Simulation summary

| crystal | space group | case | method | remark | result |
|---|---|---|---|---|---|
| chalcopyrite AgInS2 | I-42d | -1% biaxial strain in the (110) plane | SevenNet-l3i5 (machine-learned potential) | without LO-TO splitting | highest Γ-point phonon frequency 300 cm^-1 |
| MoSeTe | - | 2D form, biaxially strained in plane by -2.4% | Stillinger-Weber (force field) | - | lowest optical-branch frequency at the BZ center (negative for an imaginary mode) 136.6 cm^-1 |
| Mg2Cd2SSeTe2 | Pmm2, orthorhombic | - | DFT (PBE) | - | cell volume per atom 30 Å3/atom |
| Ge3Si | Cm | +1.5% biaxial strain in the (001) plane | GFN1-xTB (tight binding) | - | strain energy 4.118 meV per atom; average in-plane stress (tensile positive) 1.803 GPa |
| V3NbC3Si | Immm, orthorhombic | - | DFT-LDA | - | cell volume per atom 11 Å3/atom |
| platinum cobalt palladium silicide Pt2CoPdSi8 | R-3m, rhombohedral | - | MACE-MPA-0 (machine-learned potential) | - | bulk modulus B0 147 GPa |
| zinc cadmium mercury telluride Zn2CdHgTe4 | Cm, monoclinic | - | DFT (PBE) | - | calculated band gap 0.5 eV |
| Cd2PCl | P3m1, trigonal | - | DFT (r2SCAN) | - | density ρ 4.315 g/cc; mean nearest-neighbour distance 2.542 Å; a-axis lattice constant 4.326 Å; lattice parameter c 6.915 Å; average distance from the Cd site to its first coordination shell 2.493 Å |